Within GFN1-xTB (tight binding), a sheet of W2Mo2S5Se3 (+3.6% uniaxial strain in its plane, at right angles to a shortest lattice vector, other dimensions held) is found to have a m_e* of 0.49 m₀.

NiAs-type MgTe (biaxially strained by -2% in the (10-10) plane) was studied in GGA-PBEsol, where its m_e* equals 0.28 m₀.